Computed values

According to DFT (r2SCAN), Nb2O5 in Cm has an enthalpy of formation of -2.84 eV atom⁻¹. As measured, Nb2O5 (α, P2/m) has a formation enthalpy of -1899.5 kJ/mol (298 K).
At the DFT (PBEsol) level, ordered MgHf0.5Ti0.5O3 in P4/mmm shows an enthalpy of formation of -2.65 eV atom⁻¹.
According to DFT (r2SCAN), In8CuCoPd2 in P422 (remark: doubtful: it includes the strain energy of another functional's geometry) has an enthalpy of formation of -0.19 eV atom⁻¹.
At the DFT-LDA level, an ultrathin sheet of Bi2MnP2I2 in R-3m (1-layer slab) (remark: doubtful: it includes the strain energy of another functional's geometry) shows an enthalpy of formation of -0.13 eV atom⁻¹.
According to r²SCAN+D3(BJ)-ATM, TaZr3C4 in Pm-3m has an enthalpy of formation of -1.01 eV atom⁻¹.
At the PET-OMat-S (machine-learned potential) level, Sc3B5N8 in Cm shows an enthalpy of formation of -1.07 eV atom⁻¹.
At the MACE-MPA-0 (machine-learned potential) level, high-pressure rhombohedral KO3Cl (remark: doubtful: it relaxed to a cell whose proportions differ from the given one's by over 8%) shows an enthalpy of formation of -0.93 eV atom⁻¹. As measured, KO3Cl (P21/m) has a formation enthalpy of -0.82444 eV/atom (298.15 K).
According to DFT (PBEsol), Ga2InN3 in Cm (remark: doubtful: it includes the strain energy of another functional's geometry) has an enthalpy of formation of -0.33 eV atom⁻¹.
At the PBE+D3(BJ) level, In5GaSe6 in Cm shows an enthalpy of formation of -0.48 eV atom⁻¹.
According to DFT (r2SCAN), ordered Cd0.25Zn0.75Se0.5Te0.5 in Cmm2 (remark: doubtful: it includes the strain energy of another functional's geometry) has an enthalpy of formation of -0.66 eV atom⁻¹.
According to PBE+D3, AlInO3 in R3c (remark: doubtful: it includes the strain energy of another functional's geometry) has an enthalpy of formation of -2.28 eV atom⁻¹.
At the DFT (r2SCAN) level, Mo3ReTe8 in Pmm2 (remark: doubtful: it includes the strain energy of another functional's geometry) shows an enthalpy of formation of -0.18 eV atom⁻¹.
At the DFT (r2SCAN) level, ZrS2 in Pnma shows an enthalpy of formation of -1.67 eV atom⁻¹. Experimentally, ZrS2 (α, P-3m1) has a formation enthalpy of -577.39 kJ/mol (298 K).
According to DFT (PBEsol), GaScCu2O4 in P-3m1 has an enthalpy of formation of -1.90 eV atom⁻¹.
According to DFT-LDA, SnGe2Si21 in Cmm2 (remark: doubtful: it includes the strain energy of another functional's geometry) has an enthalpy of formation of 0.14 eV atom⁻¹.
According to DFT-LDA, Cd3HgSTe3 in P3m1 has an enthalpy of formation of -0.35 eV atom⁻¹.
According to MS2, TiSi3O8 in P3m1 (remark: doubtful: it includes the strain energy of another functional's geometry) has an enthalpy of formation of -2.73 eV atom⁻¹.
According to DFT (PBEsol), CsCl-type PbLi has an enthalpy of formation of -0.31 eV atom⁻¹. Measurements on it find a formation enthalpy of -61.2 kJ/mol (β-brass type, 298 K).
According to DFT (r2SCAN), Mg3P2 in P-3m1 (remark: doubtful: it includes the strain energy of another functional's geometry) has an enthalpy of formation of -0.78 eV atom⁻¹. In experiments on Mg3P2 (Ia-3), the formation enthalpy is -464.6 kJ/mol (298 K, relative to white phosphorus).
According to PET-OMat-S (machine-learned potential), ordered CsSn0.5Ge0.5Br0.5Cl2.5 in Pmmm has an enthalpy of formation of -1.52 eV atom⁻¹.
According to optB88-vdW, Zn5S2Se2Te in Imm2 (remark: doubtful: it includes the strain energy of another functional's geometry) has an enthalpy of formation of -0.71 eV atom⁻¹.
At the DFT (r2SCAN) level, ordered In0.625Ga0.25Al0.125Sb in Amm2 shows an enthalpy of formation of -0.23 eV atom⁻¹.
According to MACE-MPA-0 (machine-learned potential), ordered Sn0.25Ge0.25Si0.5O2 in Cmm2 has an enthalpy of formation of -2.21 eV atom⁻¹.
At the PW91+SOC level, GePbCSn in R3m (remark: doubtful: it includes the strain energy of another functional's geometry) shows an enthalpy of formation of 0.83 eV atom⁻¹.